Calculated properties

TaCo3 in P63/mmc, (0001) surface, 8.2 Å film by SOGGA -> density of states within about 0.2 eV of the Fermi level 0.891 states/eV per atom, spin polarisation near the Fermi level -74.77 %, largest spin moment on one atom 1.084 μB
LuRe2 in P63/mmc, (10-10) surface, 13.8 Å film by HSEsol -> density of states within about 0.2 eV of the Fermi level 0.509 states/eV per atom
Cr<sub>2</sub>WMoN<sub>4</sub>(11-20) in P-6m2, no. 187, 7.0 Å thin film by DFT-PBEsol (remark: doubtful) -> density of states within about 0.2 eV of the Fermi level 0.565 states/eV per atom, spin polarisation near the Fermi level -9.00 %, largest spin moment on one atom 1.543 μB
Ca<sub>4</sub>Ag<sub>2</sub>Ga in R-3m, no. 166 by r2SCAN-L -> density of states within about 0.2 eV of the Fermi level 0.555 states/eV per atom
Hf<sub>3</sub>Pd<sub>2</sub>NiGaAl<sub>2</sub> in Amm2, no. 38 by DFT-r2SCAN -> density of states within about 0.2 eV of the Fermi level 0.289 states/eV per atom
TiPt<sub>5</sub>(100) in Cmmm, no. 65, 9.7 Å thin film by HISS -> density of states within about 0.2 eV of the Fermi level 0.513 states/eV per atom
SrMnSb<sub>2</sub>(101) in P4/nmm, no. 129, 4.1 Å thin film by DFT (LDA) (remark: not the ground state) -> density of states within about 0.2 eV of the Fermi level 0.648 states/eV per atom, spin polarisation near the Fermi level -36.71 %, largest spin moment on one atom 3.353 μB
In4AlP4Sb in I-4m2, (100) surface, 6.3 Å film by MS0 -> density of states within about 0.2 eV of the Fermi level 0.105 states/eV per atom
Sc<sub>2</sub>BiO(001) in P4/nmm, no. 129, 8.3 Å thin film by mBEEF -> density of states within about 0.2 eV of the Fermi level 0.702 states/eV per atom
VMo<sub>2</sub> in I4/mmm, no. 139 by DFT-r2SCAN -> density of states within about 0.2 eV of the Fermi level 0.483 states/eV per atom, mean Fermi velocity 7.116 10⁵ m/s
Rh<sub>4</sub>Ni<sub>3</sub>Ge(100) in I4/mmm, no. 139, 5.7 Å thin film by DFT-HSE06 -> density of states within about 0.2 eV of the Fermi level 0.343 states/eV per atom, spin polarisation near the Fermi level -41.62 %, largest spin moment on one atom 1.440 μB
NbCu<sub>2</sub>(11-20) in P6/mmm, no. 191, 6.4 Å thin film by HSE12s+SOC -> density of states within about 0.2 eV of the Fermi level 0.634 states/eV per atom